Simulation summary

fluorinated α-Al2O3(1-102), with 8.2 terminal F and 8.2 bridging F per nm², surface Al atom (bonded to 5 O and F; 3.2 Å below the surface's top heavy atom; one of 10 alike) | r²SCAN on r²SCAN+rVV10 geometries (remark: the surface is metastable, as it has a lower form) | Bader charge of Al (ground state): 2.52 e | Bader charge of Al (with the core hole, counting its charge): 2.98 e
amorphous InGaZnO4 of low density (4.75 g/cm³), O atom (bonded to 3 Ga at 1.89 to 1.92 Å), defect-free, quenched sample 8 | HSE06 on r²SCAN geometries (remark: such values missed their lab check; a learned potential made the glass) | quadrupole coupling C_Q of ¹⁷O: 6.41 MHz